1. Au₄GeBi₂S (space group I4/mmm, tetragonal): r²SCAN (remark: without LO-TO splitting) highest zone-center phonon frequency 172 cm-1
2. BiTeS (space group C2/m), +1.2% uniaxial strain along [010]: GGA-PBEsol (remark: without LO-TO splitting) highest zone-center phonon frequency 184 cm-1
3. Hf₂NbPt (space group Fm3̄m, cubic): MACE-MPA-0 (machine-learned potential) (remark: without LO-TO splitting) highest zone-center phonon frequency 173 cm-1
4. K₂TeCl₄ (space group I4/mmm, tetragonal): PET-MAD-S 1.6 (machine-learned potential) (remark: without LO-TO splitting) highest zone-center phonon frequency 260 cm-1